Calculated properties

gas-phase reaction e + CF$_{3}$CN → CF$_{2}$CN + F⁺ + 2e, parent molecule: trifluoroacetonitrile
functional: r2SCAN-D4//ωB97X-D3(BJ)
0 K thermochemical limit for the reaction: 22.30 eV

gas-phase DEA reaction AlCl₃(AsH₃) + e⁻ → AlCl₂(AsH₃) + Cl⁻
functional: r2SCAN-D4//ωB97X-D3(BJ)
remark: not checked against measurements
0 K thermochemical limit for the reaction: 1.48 eV

gas-phase dissociative ionization e⁻ + C2HF3 → CHF=CF + F⁺ + 2 e⁻, parent molecule: trifluoroethylene
functional: r2SCAN-D4//ωB97X-D3(BJ)
0 K thermochemical limit for the reaction: 22.87 eV

polar dissociation of an isolated WFCl$_{4}$ molecule to WFCl$_{3}$⁺ and Cl⁻ by electron impact
functional: B2GP-PLYP-D3(BJ)//ωB97X-D3(BJ)
remark: not checked against measurements
0 K thermochemical limit for the reaction: 7.72 eV

gas-phase dissociative electron attachment e⁻ + InMe2(OtBu) → InMe2⁻ + OtBu
functional: B2GP-PLYP-D3(BJ)//ωB97X-D3(BJ)
remark: not checked against measurements
0 K thermochemical limit for the reaction: 2.31 eV

gas-phase dissociative electron attachment e⁻ + Te(NMe2) → Te⁻ + NMe2
functional: ωB97M-V//ωB97X-D3(BJ)
remark: not checked against measurements
0 K thermochemical limit for the reaction: -0.07 eV

the gas-phase dissociative ionization e⁻ + TaF5(PH3) → TaF4(PH3)⁺ + F + 2 e⁻
functional: ωB97M-V//ωB97X-D3(BJ)
remark: not checked against measurements
0 K thermochemical limit for the reaction: 12.80 eV

the gas-phase dissociative ionization e⁻ + GeCl3(acac) → GeCl3⁺ + acac + 2 e⁻, acac: acetylacetonato
functional: PBE0-D3(BJ)//ωB97X-D3(BJ)
remark: not checked against measurements
0 K thermochemical limit for the reaction: 11.39 eV